## Hf6PtTe2 [No. 189]
PET-OMat-S (machine-learned potential) results
mean atomic volume: 21.4 A^3/atom

## Zr3FeAl3Si2 [No. 189]
DFT (PBEsol) results
mean atomic volume: 16.2 A^3/atom

## PtNi3Si4 [No. 11]
r2SCAN+rVV10 results
mean atomic volume: 12.6 A^3/atom

## Ba2SrAl2SnO9 [No. 164]
MS-B86bl results
mean atomic volume: 12.7 A^3/atom